DFT results

formula & symmetry & system & theory & remark & result \\
\hline
4H-SiC & P6$_3$mc, No. 186 & nitrogen–carbon complex ($\mathrm{N_{i}}$–$\mathrm{C_{Si}}$) & HSE06 & C_Si–N_i(-1) can rearrange into a lower defect; C_Si–N_i can rearrange into a lower defect; N_i can rearrange into a lower defect & complex binding energy ($\mathrm{C_{Si}}$[0] + $\mathrm{N_{i}}$[−] -> ($\mathrm{C_{Si}}$-$\mathrm{N_{i}}$)[−], energy released on pairing) 1.80 eV \\
beta-Ga2O3 & C2/m & Fe on Ga's site next to Sn on Ga's site & HSE06 & - & complex binding energy ($\mathrm{Fe_{Ga}}$[0] + $\mathrm{Sn_{Ga}}$[+] -> ($\mathrm{Fe_{Ga}}$-$\mathrm{Sn_{Ga}}$)[+], energy released on pairing) 0.03 eV; complex binding energy ($\mathrm{Fe_{Ga}}$[−] + $\mathrm{Sn_{Ga}}$[+] -> ($\mathrm{Fe_{Ga}}$-$\mathrm{Sn_{Ga}}$)[0], energy released on pairing) 0.46 eV \\
wurtzite AlN & P6$_3$mc, No. 186 & vacancy–magnesium complex ($\mathrm{V_{Al}}$–$\mathrm{Mg_{Al}}$) & HSE06 & Mg_Al–v_Al can rearrange into a lower defect; v_Al can rearrange into a lower defect & complex binding energy ($\mathrm{Mg_{Al}}$[−] + $\mathrm{V_{Al}}$[+] -> ($\mathrm{Mg_{Al}}$-$\mathrm{V_{Al}}$)[0], energy released on pairing) 0.49 eV; complex binding energy ($\mathrm{Mg_{Al}}$[−] + $\mathrm{V_{Al}}$[0] -> ($\mathrm{Mg_{Al}}$-$\mathrm{V_{Al}}$)[−], energy released on pairing) -0.01 eV; complex binding energy ($\mathrm{Mg_{Al}}$[−] + $\mathrm{V_{Al}}$[−] -> ($\mathrm{Mg_{Al}}$-$\mathrm{V_{Al}}$)[2−], energy released on pairing) -0.29 eV; complex binding energy ($\mathrm{Mg_{Al}}$[−] + $\mathrm{V_{Al}}$[2−] -> ($\mathrm{Mg_{Al}}$-$\mathrm{V_{Al}}$)[3−], energy released on pairing) -0.81 eV \\
InGaZnO$_4$ & P2/m, No. 10 & hydrogen–fluorine complex ($\mathrm{H_{i}}$–$\mathrm{F_{i}}$), ordered alloy structure & r²SCAN & F_i can rearrange into a lower defect & complex binding energy ($\mathrm{F_{i}}$[0] + $\mathrm{H_{i}}$[+] -> ($\mathrm{F_{i}}$-$\mathrm{H_{i}}$)[+], energy released on pairing) 0.36 eV; complex binding energy ($\mathrm{F_{i}}$[−] + $\mathrm{H_{i}}$[+] -> ($\mathrm{F_{i}}$-$\mathrm{H_{i}}$)[0], energy released on pairing) 0.73 eV \\
monoclinic HfO$_2$ & - & yttrium–nitrogen complex ($\mathrm{Y_{Hf}}$–$\mathrm{N_{O}}$) & PBE0 & - & complex binding energy ($\mathrm{N_{O}}$[4+] + $\mathrm{Y_{Hf}}$[−] -> ($\mathrm{N_{O}}$-$\mathrm{Y_{Hf}}$)[3+], energy released on pairing) 1.23 eV; complex binding energy ($\mathrm{N_{O}}$[−] + $\mathrm{Y_{Hf}}$[−] -> ($\mathrm{N_{O}}$-$\mathrm{Y_{Hf}}$)[2−], energy released on pairing) -0.42 eV \\
zinc blende GaAs & - & oxygen–boron complex ($\mathrm{O_{As}}$–$\mathrm{B_{Ga}}$) & r²SCAN & the host may rearrange around O_As(-1) & complex binding energy ($\mathrm{B_{Ga}}$[0] + $\mathrm{O_{As}}$[−] -> ($\mathrm{B_{Ga}}$-$\mathrm{O_{As}}$)[−], energy released on pairing) 0.73 eV \\
monoclinic ZrO$_2$ & P2$_1$/c, No. 14 & fluorine–gallium complex ($\mathrm{F_{i}}$–$\mathrm{Ga_{Zr}}$) & HSE06 & F_i can rearrange into a lower defect & complex binding energy (E$_F$ at midgap, energy released on pairing) 0.18 eV; complex binding energy (E$_F$ at the CBM, energy released on pairing) 0.18 eV \\
cubic BAs & F-43m, No. 216 & beryllium–arsenic complex ($\mathrm{Be_{B}}$–$\mathrm{As_{B}}$) & r²SCAN & - & complex binding energy ($\mathrm{As_{B}}$[2+] + $\mathrm{Be_{B}}$[−] -> ($\mathrm{As_{B}}$-$\mathrm{Be_{B}}$)[+], energy released on pairing) 0.89 eV; complex binding energy ($\mathrm{As_{B}}$[+] + $\mathrm{Be_{B}}$[−] -> ($\mathrm{As_{B}}$-$\mathrm{Be_{B}}$)[0], energy released on pairing) 0.51 eV; complex binding energy ($\mathrm{As_{B}}$[0] + $\mathrm{Be_{B}}$[−] -> ($\mathrm{As_{B}}$-$\mathrm{Be_{B}}$)[−], energy released on pairing) 0.18 eV \\
θ-Al$_2$O$_3$ & C2/m, No. 12 & hydrogen–silicon complex ($\mathrm{H_{i}}$–$\mathrm{Si_{Al}}$) & HSE06 & - & complex binding energy ($\mathrm{Si_{Al}}$[+] + $\mathrm{H_{i}}$[+] -> ($\mathrm{Si_{Al}}$-$\mathrm{H_{i}}$)[2+], energy released on pairing) -0.44 eV; complex binding energy ($\mathrm{Si_{Al}}$[+] + $\mathrm{H_{i}}$[−] -> ($\mathrm{Si_{Al}}$-$\mathrm{H_{i}}$)[0], energy released on pairing) 1.04 eV \\
C-type Y$_2$O$_3$ & - & oxygen–silicon complex ($\mathrm{O_{i}}$–$\mathrm{Si_{Y}}$) & HSE06 & the host may rearrange around Si_Y–O_i(+3) & complex binding energy ($\mathrm{Si_{Y}}$[2+] + $\mathrm{O_{i}}$[+] -> ($\mathrm{Si_{Y}}$-$\mathrm{O_{i}}$)[3+], energy released on pairing) 0.67 eV \\
BN & F-43m, No. 216 & carbon–carbon complex ($\mathrm{C_{N}}$–$\mathrm{C_{B}}$) & PBE0 & - & complex binding energy ($\mathrm{C_{B}}$[+] + $\mathrm{C_{N}}$[0] -> ($\mathrm{C_{B}}$-$\mathrm{C_{N}}$)[+], energy released on pairing) 1.15 eV; complex binding energy ($\mathrm{C_{B}}$[+] + $\mathrm{C_{N}}$[−] -> ($\mathrm{C_{B}}$-$\mathrm{C_{N}}$)[0], energy released on pairing) 2.07 eV \\
zircon-type ZrSiO$_4$ & - & hydrogen–fluorine complex ($\mathrm{H_{i}}$–$\mathrm{F_{O}}$) & r²SCAN & - & complex binding energy ($\mathrm{F_{O}}$[+] + $\mathrm{H_{i}}$[+] -> ($\mathrm{F_{O}}$-$\mathrm{H_{i}}$)[2+], energy released on pairing) -0.24 eV; complex binding energy ($\mathrm{F_{O}}$[+] + $\mathrm{H_{i}}$[−] -> ($\mathrm{F_{O}}$-$\mathrm{H_{i}}$)[0], energy released on pairing) 1.32 eV; complex binding energy ($\mathrm{F_{O}}$[0] + $\mathrm{H_{i}}$[−] -> ($\mathrm{F_{O}}$-$\mathrm{H_{i}}$)[−], energy released on pairing) 1.14 eV \\
rutile GeO2 & P42/mnm & As on Ge's site next to a vacancy of Ge & PBE0 & As_Ge–v_Ge can rearrange into a lower defect; v_Ge can rearrange into a lower defect & complex binding energy ($\mathrm{As_{Ge}}$[+] + $\mathrm{V_{Ge}}$[3−] -> ($\mathrm{As_{Ge}}$-$\mathrm{V_{Ge}}$)[2−], energy released on pairing) 1.62 eV \\
quartz (SiO$_2$) & P3$_2$21, No. 154 & arsenic–aluminum complex ($\mathrm{As_{Si}}$–$\mathrm{Al_{Si}}$) & PBE0 & - & complex binding energy ($\mathrm{Al_{Si}}$[0] + $\mathrm{As_{Si}}$[+] -> ($\mathrm{Al_{Si}}$-$\mathrm{As_{Si}}$)[+], energy released on pairing) 0.45 eV; complex binding energy ($\mathrm{Al_{Si}}$[−] + $\mathrm{As_{Si}}$[+] -> ($\mathrm{Al_{Si}}$-$\mathrm{As_{Si}}$)[0], energy released on pairing) 1.34 eV; complex binding energy ($\mathrm{Al_{Si}}$[−] + $\mathrm{As_{Si}}$[−] -> ($\mathrm{Al_{Si}}$-$\mathrm{As_{Si}}$)[2−], energy released on pairing) -0.92 eV \\
tungstenite (WS$_2$) & P6$_3$/mmc, No. 194 & hydrogen–carbon complex ($\mathrm{H_{i}}$–$\mathrm{C_{S}}$) & HSE06 & - & complex binding energy (E$_F$ at the VBM, energy released on pairing) 2.47 eV; complex binding energy (E$_F$ at midgap, energy released on pairing) 3.76 eV; complex binding energy (E$_F$ at the CBM, energy released on pairing) 3.61 eV; complex binding energy (neutral defects, energy released on pairing) 3.49 eV \\
Si-I & - & nitrogen–germanium complex ($\mathrm{N_{Si}}$–$\mathrm{Ge_{Si}}$) & HSE06 & - & complex binding energy ($\mathrm{Ge_{Si}}$[0] + $\mathrm{N_{Si}}$[+] -> ($\mathrm{Ge_{Si}}$-$\mathrm{N_{Si}}$)[+], energy released on pairing) 0.02 eV; complex binding energy ($\mathrm{Ge_{Si}}$[0] + $\mathrm{N_{Si}}$[0] -> ($\mathrm{Ge_{Si}}$-$\mathrm{N_{Si}}$)[0], energy released on pairing) 0.16 eV; complex binding energy ($\mathrm{Ge_{Si}}$[0] + $\mathrm{N_{Si}}$[−] -> ($\mathrm{Ge_{Si}}$-$\mathrm{N_{Si}}$)[−], energy released on pairing) 0.21 eV \\
HfZrO4 & Pc & Al on Hf's site next to Sr on Hf's site, an ordered alloy & HSE06 & the host may rearrange around Al_Hf–Sr_Hf(0) & complex binding energy ($\mathrm{Al_{Hf}}$[0] + $\mathrm{Sr_{Hf}}$[0] -> ($\mathrm{Al_{Hf}}$-$\mathrm{Sr_{Hf}}$)[0], energy released on pairing) 1.22 eV \\
zinc blende Si$_{0.5}$Ge$_{0.5}$ & - & arsenic–arsenic complex ($\mathrm{As_{Si}}$–$\mathrm{As_{Si}}$), ordered alloy structure & HSE06 & As_Si–As_Si(+2) can rearrange into a lower defect; As_Si–As_Si can rearrange into a lower defect & complex binding energy (E$_F$ at the VBM, energy released on pairing) -0.28 eV; complex binding energy (E$_F$ at midgap, energy released on pairing) -0.28 eV \\
hexagonal La$_2$O$_3$ & P-3m1, No. 164 & germanium–germanium complex ($\mathrm{Ge_{La}}$–$\mathrm{Ge_{La}}$) & r²SCAN & - & complex binding energy ($\mathrm{Ge_{La}}$[+] + $\mathrm{Ge_{La}}$[+] -> ($\mathrm{Ge_{La}}$-$\mathrm{Ge_{La}}$)[2+], energy released on pairing) -0.12 eV; complex binding energy ($\mathrm{Ge_{La}}$[−] + $\mathrm{Ge_{La}}$[+] -> ($\mathrm{Ge_{La}}$-$\mathrm{Ge_{La}}$)[0], energy released on pairing) 0.75 eV; complex binding energy ($\mathrm{Ge_{La}}$[−] + $\mathrm{Ge_{La}}$[−] -> ($\mathrm{Ge_{La}}$-$\mathrm{Ge_{La}}$)[2−], energy released on pairing) 0.24 eV \\
wurtzite ZnO & P63mc & In on Zn's site next to N on O's site & r²SCAN & - & complex binding energy ($\mathrm{In_{Zn}}$[+] + $\mathrm{N_{O}}$[0] -> ($\mathrm{In_{Zn}}$-$\mathrm{N_{O}}$)[+], energy released on pairing) 0.15 eV; complex binding energy ($\mathrm{In_{Zn}}$[+] + $\mathrm{N_{O}}$[−] -> ($\mathrm{In_{Zn}}$-$\mathrm{N_{O}}$)[0], energy released on pairing) 0.83 eV \\
MgO & Fm-3m & B on Mg's site next to Ga on Mg's site & HSE06 & B_Mg–Ga_Mg(-2) has rearranged away from the named sites & complex binding energy ($\mathrm{B_{Mg}}$[−] + $\mathrm{Ga_{Mg}}$[−] -> ($\mathrm{B_{Mg}}$-$\mathrm{Ga_{Mg}}$)[2−], energy released on pairing) 1.49 eV \\
zircon-type HfSiO$_4$ & - & nitrogen–boron complex ($\mathrm{N_{O}}$–$\mathrm{B_{Si}}$) & r²SCAN & - & complex binding energy ($\mathrm{B_{Si}}$[−] + $\mathrm{N_{O}}$[4+] -> ($\mathrm{B_{Si}}$-$\mathrm{N_{O}}$)[3+], energy released on pairing) 4.60 eV; complex binding energy ($\mathrm{B_{Si}}$[−] + $\mathrm{N_{O}}$[0] -> ($\mathrm{B_{Si}}$-$\mathrm{N_{O}}$)[−], energy released on pairing) 0.33 eV; complex binding energy ($\mathrm{B_{Si}}$[−] + $\mathrm{N_{O}}$[−] -> ($\mathrm{B_{Si}}$-$\mathrm{N_{O}}$)[2−], energy released on pairing) -0.57 eV \\